Simulation summary

NaCl-type lutetium monobismuthide | r2SCAN+rVV10 | incompressibility: 63 GPa
MnTi2Si2 (Immm) | r2SCAN+SOC | MCA constant: 0.083 MJ/m³ | MAE: 0.037 meV per magnetic atom
Zn5Sc6 (Immm) | r2SCAN | PDOS(E_F) of scandium 3d orbitals per eV per atom of Sc: 1.26 | PDOS(E_F) of zinc 3d orbitals per eV per atom of Zn: 0.023
MgEr2Ge2 (P4/mbm) | r2SCAN | 11 component of the elastic stiffness tensor in Voigt notation: 144 GPa | 12 component of the elastic stiffness tensor in Voigt notation: 45.4 GPa | 13 component of the elastic stiffness tensor in Voigt notation: 52.6 GPa | 33 component of the elastic stiffness tensor in Voigt notation: 152 GPa | 44 component of the elastic stiffness tensor in Voigt notation: 82.4 GPa | 66 component of the elastic stiffness tensor in Voigt notation: 74.1 GPa
CeNi3 (P63/mmc) | r2SCAN | electron occupation of the 5d subshell per cerium atom: 2.8 | Ce 5d-band center vs. E_F (occupied states): -2.92 eV | electron occupation of the 4f subshell per cerium atom: 1.1 | Ce 4f-band center vs. E_F (occupied states): -1.22 eV | electron occupation of the 3d subshell per nickel atom: 8.8 | Ni 3d-band center vs. E_F (occupied states): -2.07 eV
YbFe4Ge2 (P42/mnm) | r2SCAN | resistivity × MFP, worst axis: 18.7 ×10⁻¹⁶ Ω m² | transport spin polarisation: 47 %
Cu4PdCa (F-43m) | r2SCAN | mean net atomic charge of Ca from Bader analysis: 1.34 e | mean net atomic charge of Pd from Bader analysis: -0.61 e | mean net atomic charge of Cu from Bader analysis: -0.18 e
U2Ca2O7 (P-1) | r2SCAN+U | ΔE to next VB (same spin): 0.20 eV | energy offset to the valence-band maximum of the other spin channel: 1.26 eV
In5Y (Cmmm) | r2SCAN | Drude plasma frequency: 5.79 eV | root-mean-square Fermi velocity: 8.38 ×10⁵ m/s | bulk resistivity × electron mean free path: 13.3 ×10⁻¹⁶ Ω m² | plasma frequency along the direction where it is lowest: 5.31 eV | largest principal value of ω_p: 6.35 eV | figure of merit ρλ along the optimal transport axis: 11.8 ×10⁻¹⁶ Ω m²
Ga3AgY3Ge2 (P-62m) | r2SCAN | mean net atomic charge of Y from Bader analysis: 1.60 e | mean net atomic charge of Ag from Bader analysis: -0.84 e | mean net atomic charge of Ga from Bader analysis: -0.32 e | mean net atomic charge of Ge from Bader analysis: -1.49 e
CoMoTaTi (P4mm) | r2SCAN | Ta–Co nearest-neighbor distance: 2.68 angstrom | Ti–Co nearest-neighbor distance: 2.69 angstrom | Ti–Mo nearest-neighbor distance: 2.70 angstrom
NaLiIn2Cl4 (P1) | r2SCAN+SOC | spin splitting of the valence band: 0.00 meV | conduction-band spin splitting: 2 meV | linear spin-splitting coefficient of the conduction band: 0.08 eV Å
TiMgCsI6 (C2) | r2SCAN+U+rVV10 | magnitude of the Mg quadrupole coupling constant: 0.387 MHz | maximum magnesium nuclear quadrupole resonance (NQR) frequency: 0.105 MHz | V_zz(Ti): 8.28 ×10²¹ V/m² | electric field gradient asymmetry η at the titanium nucleus: 0.28 | magnitude of the Ti quadrupole coupling constant: 49.5 MHz | maximum titanium nuclear quadrupole resonance (NQR) frequency: 10.5 MHz
SrPdAu4 (F-43m) | r2SCAN | mean net atomic charge of Sr from Bader analysis: 1.45 e | mean net atomic charge of Pd from Bader analysis: -0.25 e | mean net atomic charge of Au from Bader analysis: -0.30 e
BaLaMg2Ru (P4/mmm) | r2SCAN | PDOS(E_F) of barium 5d orbitals per eV per atom of Ba: 1.20 | PDOS(E_F) of lanthanum 5d orbitals per eV per atom of La: 0.82 | PDOS(E_F) of lanthanum 4f orbitals per eV per atom of La: 0.17 | PDOS(E_F) of ruthenium 4d orbitals per eV per atom of Ru: 0.59
Bi3AgPd4Sr2 (P-4m2) | r2SCAN+rVV10 | imaginary part of the dielectric constant due to interband transitions at 0.5 eV: 56 | imaginary part of the dielectric constant due to interband transitions at 0.75 eV: 28 | imaginary part of the dielectric constant due to interband transitions at 1 eV: 27 | imaginary part of the dielectric constant due to interband transitions at 1.25 eV: 16 | imaginary part of the dielectric constant due to interband transitions at 1.5 eV: 13 | imaginary part of the dielectric constant due to interband transitions at 2 eV: 12